Calculated properties

a collision-limit estimate on CCSD(T)//PBE0-D3(BJ) run on gas-phase reaction RuCpMe(CO)2 → RuCpMe(CO) + CO (remark: not checked against measurements) finished: maximum possible log10 k∞ at 200 °C, k∞ in s⁻¹ = -4.0, maximum possible log10 k∞ at 300 °C, k∞ in s⁻¹ = -0.1, maximum possible log10 k∞ at 400 °C, k∞ in s⁻¹ = 2.7
r2SCAN+rVV10 run on Si2H6 on F- and NH-terminated β-Si3N4(0001) (6.0 and 6.0 per nm², respectively), coverage 0.67 per nm², intact finished: surface distortion energy = 0.00 eV, molecular deformation energy on adsorption = 0.00 eV, E_int between the deformed adsorbate and surface = -0.36 eV, nonlocal vdW term of the adsorption energy = -0.24 eV
transition-state theory on RPBE//r2SCAN+rVV10 run on clean strained Si(001)-(2×1), ε∥ = +3.0%, reaction GeH4(g) → GeH3* + H* (dissociative adsorption) at the two atoms of one dimer (bare Si and bare Si), 2.51 nm² cell (remark: r2SCAN+rVV10 missed its lab check on barriers) finished: log rate (base 10, s⁻¹ per free site) with the gas at 1 Torr as the initial state, at 400 °C = 0.7, log rate (base 10, s⁻¹ per free site) with the gas at 1 Torr as the initial state, at 600 °C = 1.2, log rate (base 10, s⁻¹ per free site) with the gas at 1 Torr as the initial state, at 800 °C = 1.6, log rate (base 10, s⁻¹ per free site) with the gas at 1 Torr as the initial state, at 1000 °C = 1.9
ωB97M-V/SMD//B3LYP-D4 run on third intermediate in the aqueous cleavage of the Si-O bond of SiF3-OSiH3 (a cluster model of SiO2) by water (helped by HF), 3 further explicit waters, etchant at 1 mol/L, associative path; at this point: adduct finished: Si-O WBO (bond to leaving group) = 0.39, intrinsic atomic orbital (IAO) charge on the Si center = 2.03 e, leaving O atom charge (IAO) = -0.86 e
PW6B95-D3(BJ)//ωB97X-D3(BJ) run on gas-phase reaction SiH(CH3)3 + HCl → SiHCl(CH3)2 + CH4 (remark: the same calculation in ωB97M-V missed its lab check on activation energies) finished: 298 K activation enthalpy for the singlet channel measured from the separated-reactant asymptote = 140.9 kJ/mol
scalar-relativistic PBE0 run on an isolated pair of neutral Ca and Hg atoms, lowest electronic state found, head-on collision, by centre-of-mass energy (remark: not checked against measurements) finished: distance of closest approach at 1 eV = 2.527 Å, distance of closest approach at 3 eV = 2.191 Å, distance of closest approach at 10 eV = 1.784 Å, distance of closest approach at 30 eV = 1.449 Å, distance of closest approach at 100 eV = 1.129 Å, distance of closest approach at 300 eV = 0.874 Å
rev-vdW-DF2//r2SCAN+rVV10 run on α-cristobalite SiO2(101) surface with a single-silanol density of 4.9 nm⁻², reaction O-H* + Hf(MeCp)2Me(OMe) → O-Hf(MeCp)2Me* + MeOH (first ligand exchange), 1.63 nm² cell (remark: not checked against measurements) finished: E_ads of the unreacted molecule (negative = bound) = -0.98 eV, ΔE_rxn from the separated reactants to the separated products = -0.57 eV, ΔE_rxn from the separated reactants to the separated products, at the most favourable site found = -0.70 eV, reaction energy excluding product desorption (separated reactants to adsorbed products) = -1.26 eV, energy of desorption of the gaseous product = 0.69 eV
optB88-vdW//rev-vdW-DF2 run on Mo(CH2CHCH2)2* dissociation into Mo(CH2CHCH2)* and CH2CHCH2* on Mo(110) (remark: the same calculation in rev-vdW-DF2 missed its lab check) finished: activation energy from the adsorbed reactant = 0.89 eV
RPBE//r2SCAN+rVV10 run on initially clean wurtzite ZnO(10-10) surface after adsorption of 6.0 H atoms per nm², reaction 1/2 H2(g) → H(surface), 1.34 nm² cell (remark: not checked against measurements) finished: coverage-averaged reaction energy, 0 → this coverage = -0.17 eV, average reaction energy from 4.5 per nm² to this coverage = -0.19 eV
DFT (r2SCAN) run on Σ9 (221)[1-10] symmetric tilt grain boundary in bcc Nb finished: radius of the largest empty sphere, measured to the nearest atom center = 2.09 Å
optB88-vdW//rev-vdW-DF2 run on MoF6(ads) → MoF5(ads) + F(ads) on Si-terminated Mo3Si(110) (remark: the same calculation in rev-vdW-DF2 missed its lab check; the barrier may be too low, as DFT didn't follow the whole path) finished: activation energy from the adsorbed reactant = 0.66 eV, ETS relative to the gas-phase reactant = -1.56 eV
LAK + Landauer transport run on interstitial F at the (10 -6 -4 1)/(8 -6 -2 -9) asymmetric grain boundary (70°) of hcp Ru, site ranked 42 of 79 from the most stable by a learned potential, 0.99 solute atoms per nm² (remark: the same calculation in r2SCAN missed its lab check on pure metals' clean boundaries; it moved off that site as it relaxed) finished: increase in resistance-area product over the clean boundary = 0.162 fΩ m², specific resistance = 0.927 fΩ m², mean reflection coefficient for electrons arriving from the (10 -6 -4 1) grain = 56.8 %, mean reflection coefficient for electrons arriving from the (8 -6 -2 -9) grain = 62.0 %, Landauer conductance per unit area = 0.6410 ×10¹⁵ S/m²